Simulation summary

## Ti₄MoC₅ (space group R-3m)
r²SCAN results
ΔEf: -0.86 eV per atom

## KAuCl₄ (space group P2₁/c), neutral vacant Au site (site 2 of 2), supercell size: 24 atoms
AM05 results
cell spin magnetic moment: 1 μ_B
maximum atom-resolved spin moment: 0.335 μ_B

## SrAu2Cu (space group R-3m)
GGA-PBEsol results
atomic volume: 22.1 Å³ per atom

## CdCN2 (space group R-3m), Sn substituting for Cd, 1 in 8
HSE06 results
calculated largest spacing between adjacent energy levels near the Fermi level: 2.745 eV
calculated HOMO-LUMO gap: 2.745 eV

## CuAlF₆ (space group R-3)
SevenNet-l3i5 (machine-learned potential) results
modulus of rigidity (Hill average): 41.93 GPa
polycrystalline Young's modulus (Hill): 92.29 GPa
elastic stiffness c11: 78.56 GPa
elastic stiffness c12: -10.17 GPa
elastic stiffness c13: 31.35 GPa
elastic stiffness c33: 124.1 GPa

## NbSnPt₂S₈ (space group C2/m), neutral Sn self-interstitial, 24-atom simulation cell, with respect to the elemental phases
optB88-vdW results
remark: doubtful: it includes the strain energy of another functional's geometry
ΔEf: 1.36 eV

## ScPtGe (space group Pnma), (001)-oriented surface, film thickness 7.4 Å
HSE06 results
remark: doubtful: it includes the strain energy of another functional's geometry
surface formation energy: 1.80 J m⁻²

## orthorhombic CaNbO₃, (001)-oriented surface, film thickness 8.2 Å
HSE06 results
electron work function: 2.63 eV

## Hf9TiIn2 (space group P4/mmm), Ta substituting for Hf (site 2 of 4), 1 in 18
LDA results
remark: doubtful: it includes the strain energy of another functional's geometry
substitution energy: 0.50 eV

## Ti4Ga2CN (space group P-3m1), Pb substituting for Ti (next to 3 C), 1 in 16
rMS-RPBEl results
remark: doubtful: it includes the strain energy of another functional's geometry
substitution energy: 5.32 eV

## Ca₃HfZr₂N₆ (space group C2/m), (100)-oriented surface, film thickness 21.1 Å
GGA-PBEsol results
surface formation energy: 1.06 J m⁻²

## HfTi₃Mo₄N₄ (space group I4mm)
MVS results
density of states within about 0.4 eV of the Fermi energy: 0.500 states/eV per atom

## BaMgGa (space group P4/nmm)
WC results
calculated band gap Eg: 0.00 eV

## corundum-type Ti₂O₃ (space group R-3c), (11-20)-oriented surface, film thickness 7.6 Å
PBEsol+DMFT results
maximum dynamically screened moment of a d shell in the paramagnetic state: 0.206 μ_B
largest instantaneous d-shell moment m_inst: 1.376 μ_B
ratio of the quasiparticle effective mass to the band mass: 1.386

## Mg₂Ru₂Sn (space group P4/mbm)
MACE-MPA-0 (machine-learned potential) results
modulus of rigidity (Hill average): 38.77 GPa
polycrystalline Young's modulus (Hill): 102.9 GPa
elastic stiffness c11: 174.2 GPa
elastic stiffness c12: 126.9 GPa
elastic stiffness c13: 64.73 GPa
elastic stiffness c33: 103.8 GPa

## TaIrCu₂Ni₂ (space group Imm2)
SevenNet-l3i5 (machine-learned potential) results
aggregate shear-wave velocity VS: 1.818 km s⁻¹
Debye temperature from elastic constants: 263.4 K